According to HSE, monoclinic Tl2PbNi2O6 (C2/m, monoclinic) has a max abs(m) in Ni atomic spheres of 1.65 μ_B, a max abs(m) in O atomic spheres of 0.14 μ_B and a max abs(m) in Tl atomic spheres of 0.13 μ_B.

At the HSE level, orthorhombic PbMgNiO4 (Imma, orthorhombic) shows a max abs(m) in Ni atomic spheres of 1.72 μ_B.

At the HSE level, triclinic KHg2SnBr8 (P-1, triclinic) shows a max abs(m) in Sn atomic spheres of 0.23 μ_B and a max abs(m) in Br atomic spheres of 0.13 μ_B.

According to HSE, YUF6 (Fm-3m) has a max abs(m) in U atomic spheres of 2.50 μ_B.

At the HSE level, monoclinic Cr2Ti2O7 (C2/m, monoclinic) shows a max abs(m) in Cr atomic spheres of 2.47 μ_B.

According to HSE, Cu3PtO6 (R3) has a max abs(m) in Cu atomic spheres of 1.03 μ_B and a max abs(m) in O atomic spheres of 0.34 μ_B.

According to HSE, trigonal Rb2LiMnBr6 (P-3m1, trigonal) has a max abs(m) in Mn atomic spheres of 4.17 μ_B.

According to HSE, MgIrCl6 (C2) has a max abs(m) in Ir atomic spheres of 0.60 μ_B.

At the HSE level, Ca2Mo3O8 (P63mc) shows a max abs(m) in Mo atomic spheres of 1.09 μ_B and a max abs(m) in O atomic spheres of 0.13 μ_B.

At the HSE level, monoclinic MnCmTeO6 (C2/c, monoclinic) shows a largest absolute local magnetic moment on Cm (within atomic spheres) of 6.46 μ_B and a max abs(m) in Mn atomic spheres of 3.35 μ_B.

At the HSE level, trigonal KHgCrCl6 (P-31c, trigonal) shows a max abs(m) in Cr atomic spheres of 2.77 μ_B.

At the HSE level, NbMoS4 (Cmm2) shows a max abs(m) in Mo atomic spheres of 0.37 μ_B.

At the HSE level, monoclinic MgCrSi2O6 (C2/c, monoclinic) shows a max abs(m) in Cr atomic spheres of 3.17 μ_B.

At the HSE level, orthorhombic Y4IrSe3 (Cmmm, orthorhombic) shows a max abs(m) in Y atomic spheres of 0.13 μ_B.

According to HSE, Yb2MgSe4 (Fd-3m) has a max abs(m) in Yb atomic spheres of 0.97 μ_B.

At the HSE level, monoclinic SrV6O11 (P21/m, monoclinic) shows a max abs(m) in V atomic spheres of 1.45 μ_B.